DFT results

r²SCAN+rVV10 run on CdMn3S4 (space group P3m1, #156) finished: shear modulus G = 16 GPa, Young modulus = 45 GPa
r²SCAN run on Cu3IrO5 (space group P2_1, #4) finished: formation enthalpy = -0.8 eV/atom
r²SCAN run on K5Ba4Ru2Nb8O30 (space group P4/m, #83) (remark: the magnetic order is undecided) finished: min(E_non-FM) − E_FM = -4 meV per magnetic atom
r²SCAN run on Ti3V2N5 (space group P4/mmm, #123), non-spin-polarized finished: formation enthalpy = -1.6 eV/atom
GGA-PBEsol run on SmS (space group Fm-3m, #225) finished: non-f band gap (PBEsol, valence from the Hubbard-I limit) = 0.0 eV
r²SCAN run on ZrO2 (space group I4/mmm, #139) finished: net magnetic moment μ = 0.0 μB/atom
r²SCAN run on CaZrO (space group P3m1, #156) finished: theoretical density = 4.76 g/cm^3, decomposition energy (negative if stable) = 27 meV/atom, cohesive energy E_c = 5.66 eV/atom, Fermi-level density of states = 0.25 per eV per atom
r²SCAN run on Sr8Mo6O21 (space group R3), no spin finished: calculated E_gap = 0.0 eV
vdW-DF3-opt2 run on Pd3Sb2S6 (space group R-3m, #166), non-spin-polarized finished: formation enthalpy = -0.2 eV/atom
r²SCAN+U run on Cu7ZnO6 (space group C2/m, #12) finished: V/N = 12 Å³/atom
r²SCAN+rVV10 run on PdCu2Sb2 (space group C2/m, #12) finished: theoretical density = 8.51 g/cm^3, decomposition energy (negative if stable) = 34 meV/atom
GGA-PBEsol run on CoNi4PdB2 (space group Pmn2_1, #31) finished: net magnetic moment μ = 0.0 μB/atom
r²SCAN+rVV10 run on YAuF6 (space group Pna2_1, #33) finished: net magnetic moment μ = 0.0 μB/atom
PBEsol+DMFT at 600 K with a fixed double counting, paramagnetic run on FePdSi (space group Pnma, #62), double counting: fixed, bands: pbesol, kelvin: 600 finished: paramagnetic DMFT band gap = 0.0 eV, ratio of the DMFT effective mass to the band mass = 3.33, DMFT Sommerfeld coefficient C_el/T per formula unit = 36.3 mJ/(mol K²), maximum persistent local moment μ_loc (one Cartesian component, paramagnetic DMFT) = 1.31 Bohr magnetons, largest DMFT instantaneous on-site magnetic moment (z component) = 2.05 Bohr magnetons
HSE run on Nb2V4O9 (space group P31) finished: calculated lowest direct bandgap = 1.07 eV
r²SCAN run on CoNi3Be4 (space group Im-3m, #229) finished: B_0 = 205 GPa